We ran DFT (PBEsol) on Al<sub>2</sub>PSb (R3m, no. 160) (-1% (0001) biaxial strain) (remark: without LO-TO splitting) and found that its top optical phonon is 417 cm⁻¹.

We ran DFT (PBEsol) on In<sub>6</sub>GaAlN<sub>8</sub> (P3m1, no. 156) (uniaxial strain ε = -1.5% along [0001]) and found that its theoretical smallest direct gap is 0.392 eV.

When a nanosheet of GaTe (uniaxial strain ε<sub>yy</sub> = +6%, y in-plane and ⊥ shortest lattice vector) is calculated with WC, the ionization potential is 5.22 eV.

We ran DFT (PBE) on Ga<sub>3</sub>PSb<sub>2</sub> (I-4m2, no. 119) (at the lattice parameters of In<sub>3</sub>PSb<sub>2</sub>) and found that its lowest optical phonon at the zone centre (negative if imaginary) is 54.13 cm⁻¹.

We ran DFT (PBE) on YSc<sub>3</sub>AlN<sub>5</sub> (Cm, no. 8) (remark: doubtful: the gap is so narrow that the bands may be inverted) and found that its hole mass (harmonic mean over directions) is 0.417 m_e.

We ran SevenNet-0 (machine-learned potential) on CoNiGeSi (P4mm, no. 99) and found that its elastic constant C11 is 172.7 GPa, its elastic constant C12 is 177.8 GPa, its elastic constant C13 is 143.0 GPa, its elastic constant C33 is 378.3 GPa and its elastic constant C44 is 51.89 GPa.

When BaSrFeBiO<sub>6</sub> (F-43m, no. 216) (uniaxial strain ε = +0.5% along [110]) is calculated with PET-OMat-S (machine-learned potential) (remark: not the ground state; doubtful), the volume is 14.4 Å³ per atom.

We ran DFT (r2SCAN) on brannerite-type ZnV<sub>2</sub>O<sub>6</sub> (C2/m, no. 12) (pressure: 2 GPa) and found that its longest distance from O to its first shell of neighbours is 1.838 Å and its change in volume is -2.332 %.